Computed values

Calculations on CuAgN2C2O2 (space group P-1) (P-1 order with 0% unlike pairs) with r2SCAN+D3(BJ) yield a formation energy of 0.4 eV/atom.
Calculations on Ti3NbMo4 (space group P4/mmm) with PET-OMat-S (machine-learned potential) yield an elastic constant C11 of 186.1 GPa, an elastic constant C12 of 188.1 GPa, an elastic constant C13 of 150.2 GPa, an elastic constant C33 of 224.6 GPa and an elastic constant C44 of -2.00 GPa.
Calculations on Al$_2$FeHf$_2$Ir$_2$Mn (space group P$\bar{4}$m2) with r2SCAN+rVV10 (remark: doubtful) yield a volume of 15 Å³/atom.
Calculations on AgBrMg$_2$O$_6$ (space group R3) with r2SCAN meta-GGA yield a volume of 11 Å³/atom.